Calculated properties

Crystal & Case & Method & max. Sn restoring force [eV/Å] & Outward normal displacement of Sn at peak force [angstrom] & Emission angle with respect to the normal at the moment the tin escapes the surface [deg] & Lateral kinetic energy of the Sn atom as it clears the surface [eV] & Slab KE as Sn clears the surface [eV] & Largest displacement of any substrate atom when the tin atom breaks free of the surface [angstrom] \\
\hline
uncovered rutile SnO$_{2}$(110) surface & recoil ejection of Sn from the surface, individual trajectory of tin recoiling perpendicularly outward from 1.59 Å below the slab's highest atom, initial kinetic energy 16.08 eV, 5 Sn–O bonds to the surface, 0 K, 1.29 nm² cell & r2SCAN molecular dynamics & 4.32 & 0.69 & 0 & 0.00 & 1.09 & 0.93 \\